We ran r2SCAN ΔSCF on r2SCAN+rVV10 geometries on a surface Al atom (bonded to 3 N; 2.1 Å below the adsorbate-free surface's top heavy atom) beside intact adsorbed GaMe3 on AlN(0001), with three F for every four top Al atoms (coverage 1.00 per nm²) (remark: its lab check passed, but had no case like this; the slab has an unscreened polarization field; the slab's own field lowers the top's lines by roughly 0.55 eV against the substrate's; its calibration, in a metal, may not carry over; at best metastable, as a reacted form is lower; a bond of the surface opens) and found that its binding energy Eb of the aluminum 2p3/2 level with respect to the vacuum level of the surface without adsorbates (calibrated to one measured line) is 80.77 eV. When a surface Al atom (bonded to 3 O, and to Cl of the adsorbate; 1.7 Å below the adsorbate-free surface's top heavy atom) beside reacted BCl3 (split into BCl2 (on O) and Cl (on Al)) on OH-terminated α-Al₂O₃(0001) with terminal and bridging OH densities of 5.1 and 5.1 nm⁻², respectively (adsorbate coverage of 0.73 per nm²) is calculated with r2SCAN ΔSCF on r2SCAN+rVV10 geometries (remark: its lab check passed, but had no case like this; its calibration, in a metal, may not carry over; other products may be lower), the binding energy Eb of the aluminum 2p3/2 level with respect to the vacuum level of the surface without adsorbates (calibrated to one measured line) is 79.80 eV. We ran RPBE ΔSCF on r2SCAN+rVV10 geometries on a surface Al atom (bonded to 9 Al, and to Si of the adsorbate; level with the adsorbate-free surface's top heavy atom) beside the adsorbed product of the step SiH2Cl* → SiH2* + Cl* (earlier: SiH2Cl2 dissociates at its bond to Cl) on bare Al(111) (coverage 0.91 per nm²) (remark: its lab check passed, but had no case like this; the product may have lower forms) and found that its BE(Al 2p3/2) relative to the Fermi edge with single-line experimental calibration is 72.92 eV and its Al 2p3/2 binding energy shift relative to the substrate peak is 0.27 eV. When an Al atom (bonded to O and 2 C, and to O of the surface) of intact adsorbed AlMe2(OiPr) on clean monoclinic HfO₂(001) slab (adsorbate coverage of 0.95 per nm²) is calculated with r2SCAN ΔSCF on r2SCAN+rVV10 geometries (remark: its lab check passed, but had no case like this; the surface is metastable, as it has a lower form; its calibration, in a metal, may not carry over; at best metastable, as a reacted form is lower; a bond of the surface opens), the binding energy Eb of the aluminum 2p3/2 level with respect to the vacuum level of the surface without adsorbates (calibrated to one measured line) is 78.45 eV.